DFT results

1. K2NpCl7 in No. 15: r2SCAN+U band center ε_3p − E_VBM of occupied Cl states -1.57 eV
2. Zr3Co2Zn3 in P-62m: r2SCAN modulus of rigidity 39.6 GPa, Young modulus 107 GPa, Poisson coefficient 0.35, volumetric mass density 7.33 g cm⁻³, bulk modulus −V(∂P/∂V) 115 GPa, Ranganathan–Ostoja-Starzewski anisotropy index 0.59